Relaxed structures from a DFT study of these cases:
- H2 adsorbed on a full inhibitor layer of N,N-dimethylaniline (bound by PhNMe2 → C8H10N* + ½ H2; 2.2 per nm²) on bare TiN(100)
- the reaction C8H10N* + H2 → PhNMe2 + H* at a full inhibitor layer of N,N-dimethylaniline (bound by PhNMe2 → C8H10N* + ½ H2; 2.2 per nm²) on bare TiN(100)

They can include metastable forms and reference structures, such as a clean host or a free molecule. Learned potentials proposed many of the starting structures, and made any amorphous part.

A slab (C24H31N83Ti80), relaxed in r2SCAN+rVV10 with the first 80 atoms held:
218
Lattice="13.3585 0 0 0 13.3585 0 0 0 27.5" pbc="T T F"
N 0 0 6
N 6.679 0 6
Ti 4.676 0.668 6
Ti 11.355 0.668 6
N 2.672 1.336 6
N 9.351 1.336 6
Ti 0.668 2.004 6
Ti 7.347 2.004 6
N 5.343 2.672 6
N 12.023 2.672 6
Ti 3.34 3.34 6
Ti 10.019 3.34 6
N 1.336 4.008 6
N 8.015 4.008 6
Ti 6.011 4.676 6
Ti 12.691 4.676 6
N 4.008 5.343 6
N 10.687 5.343 6
Ti 2.004 6.011 6
Ti 8.683 6.011 6
N 0 6.679 6
N 6.679 6.679 6
Ti 4.676 7.347 6
Ti 11.355 7.347 6
N 2.672 8.015 6
N 9.351 8.015 6
Ti 0.668 8.683 6
Ti 7.347 8.683 6
N 5.343 9.351 6
N 12.023 9.351 6
Ti 3.34 10.019 6
Ti 10.019 10.019 6
N 1.336 10.687 6
N 8.015 10.687 6
Ti 6.011 11.355 6
Ti 12.691 11.355 6
N 4.008 12.023 6
N 10.687 12.023 6
Ti 2.004 12.691 6
Ti 8.683 12.691 6
Ti 0 0 8.112
Ti 6.679 0 8.112
N 4.676 0.668 8.112
N 11.355 0.668 8.112
Ti 2.672 1.336 8.112
Ti 9.351 1.336 8.112
N 0.668 2.004 8.112
N 7.347 2.004 8.112
Ti 5.343 2.672 8.112
Ti 12.023 2.672 8.112
N 3.34 3.34 8.112
N 10.019 3.34 8.112
Ti 1.336 4.008 8.112
Ti 8.015 4.008 8.112
N 6.011 4.676 8.112
N 12.691 4.676 8.112
Ti 4.008 5.343 8.112
Ti 10.687 5.343 8.112
N 2.004 6.011 8.112
N 8.683 6.011 8.112
Ti 0 6.679 8.112
Ti 6.679 6.679 8.112
N 4.676 7.347 8.112
N 11.355 7.347 8.112
Ti 2.672 8.015 8.112
Ti 9.351 8.015 8.112
N 0.668 8.683 8.112
N 7.347 8.683 8.112
Ti 5.343 9.351 8.112
Ti 12.023 9.351 8.112
N 3.34 10.019 8.112
N 10.019 10.019 8.112
Ti 1.336 10.687 8.112
Ti 8.015 10.687 8.112
N 6.011 11.355 8.112
N 12.691 11.355 8.112
Ti 4.008 12.023 8.112
Ti 10.687 12.023 8.112
N 2.004 12.691 8.112
N 8.683 12.691 8.112
N 6.688 0.003 10.248
N 13.356 0.008 10.242
Ti 11.339 0.637 10.23
Ti 4.699 0.662 10.227
N 2.68 1.339 10.237
Ti 0.676 2.024 10.23
Ti 7.355 1.991 10.243
N 5.349 2.67 10.244
N 12.02 2.668 10.243
Ti 3.34 3.369 10.231
Ti 10.017 3.375 10.234
N 1.332 4.008 10.25
Ti 6.007 4.674 10.24
Ti 12.682 4.685 10.236
N 4.011 5.339 10.249
N 10.691 5.345 10.241
Ti 2.021 5.984 10.229
Ti 8.7 5.983 10.226
N 0.003 6.681 10.242
N 6.683 6.68 10.24
Ti 4.658 7.315 10.216
Ti 11.337 7.324 10.217
N 2.67 8.01 10.241
N 9.349 8.022 10.243
Ti 0.67 8.685 10.224
Ti 7.352 8.7 10.233
N 5.346 9.347 10.233
N 12.016 9.348 10.244
Ti 3.351 10.016 10.225
Ti 10.017 10.062 10.239
N 1.334 10.686 10.239
Ti 6.039 11.379 10.219
Ti 12.67 11.364 10.218
N 4.01 12.024 10.238
N 10.68 12.026 10.237
Ti 1.995 12.688 10.222
N 9.353 1.337 10.251
N 8.01 4 10.259
N 8.016 10.685 10.258
Ti 8.673 12.672 10.251
Ti 2.67 1.331 12.224
Ti 9.34 1.326 12.247
Ti 5.366 2.669 12.233
Ti 12.031 2.678 12.228
Ti 6.665 6.678 12.22
Ti 13.351 6.687 12.229
Ti 2.675 8.012 12.239
Ti 9.355 8.009 12.23
Ti 5.339 9.35 12.221
Ti 12.024 9.361 12.232
Ti 1.344 10.682 12.23
Ti 3.997 12.023 12.227
Ti 0 13.357 12.234
N 3.353 3.327 12.328
N 10.033 3.331 12.34
Ti 1.352 4.008 12.342
N 1.981 6.023 12.311
N 8.665 6.026 12.321
N 4.679 7.352 12.339
N 11.36 7.364 12.328
N 5.991 11.336 12.298
N 4.666 0.668 12.37
N 11.363 0.685 12.359
N 0.669 1.996 12.377
N 7.349 2.001 12.378
Ti 8.053 4.037 12.356
N 6.011 4.679 12.377
N 12.695 4.682 12.378
Ti 10.689 5.333 12.44
N 0.666 8.684 12.391
N 7.348 8.671 12.362
N 3.341 10.017 12.39
N 10.024 10.012 12.369
Ti 8.008 10.697 12.363
N 12.705 11.352 12.353
N 2.003 12.688 12.386
N 8.687 12.692 12.357
Ti 3.99 5.323 12.456
Ti 10.702 12.03 12.452
Ti 6.654 13.317 12.46
H 10.758 12.087 14.213
C 3.494 5.572 14.62
C 10.358 5.591 14.605
H 5.561 10.429 14.63
C 6.677 13.031 14.627
H 2.02 1.857 14.706
N 1.625 3.934 14.713
N 8.353 4.123 14.749
H 6.562 8.929 14.657
N 7.655 10.736 14.739
H 8.449 2.005 14.79
H 13.244 2.789 14.818
H 3.471 2.915 14.757
H 10.036 2.852 14.812
H 6.423 3.329 14.805
H 12.107 6.836 14.819
H 8.915 9.061 14.818
H 5.499 1.444 14.894
H 5.082 6.999 14.872
C 2.457 2.776 15.117
H 12.973 4.529 15.054
H 6.493 5.066 15.121
C 6.441 9.939 15.054
C 9.011 2.86 15.177
C 2.295 5.142 15.234
H 9.704 10.606 15.22
C 0.281 3.699 15.276
C 6.987 4.114 15.303
C 9.178 5.227 15.282
C 11.174 6.513 15.282
C 4.148 6.621 15.283
C 8.798 10.014 15.34
C 6.139 0.717 15.392
C 7.396 12.063 15.352
H 6.299 9.878 16.139
H 2.469 2.685 16.21
H 9.018 2.792 16.271
C 1.753 5.795 16.34
H 0.318 3.533 16.359
H 6.98 3.891 16.375
C 3.648 7.262 16.417
H 8.623 9.771 16.393
C 8.808 5.826 16.488
C 10.847 7.09 16.506
C 7.709 12.246 16.698
C 6.377 0.882 16.753
H 0.808 5.488 16.768
C 2.423 6.867 16.926
H 4.201 8.076 16.875
H 7.88 5.571 16.982
H 11.518 7.803 16.973
C 9.637 6.764 17.096
H 8.32 11.531 17.232
H 5.93 1.708 17.297
C 7.217 13.345 17.395
H 1.988 7.368 17.782
H 9.334 7.218 18.033
H 7.465 0.111 18.443
